Computed values

A randomly mixed alloy of GdYBiO2 [I4/mmm] was studied in r²SCAN, where its ΔEf equals -2.90 eV per atom.

The Si self-interstitial in Hf3SiO8 [I-42m] was studied in HSE06 (remark: further charges may be stable), where its E(4+/2+) - E_VBM equals 4.39 eV, its E_CBM - E(4+/2+) equals 1.93 eV, its E(2+/0) - E_VBM equals 4.63 eV, its E_CBM - E(2+/0) equals 1.69 eV, its E(0/2−) - E_VBM equals 4.64 eV and its E_CBM - E(0/2−) equals 1.68 eV.

The (1 1 0) surface plane of fluorite-type AuIn2 (terminated by half a layer of AuIn2 over AuIn2) was studied in r²SCAN, where its work function Φ equals 4.18 eV.

Within r2SCAN+rVV10 with HSE06 band edges, F on Se's site in 2H-WSe2 [P63/mmc] (in the growth that favours it most) is found to have a defect formation energy at mid-gap of 1.96 eV.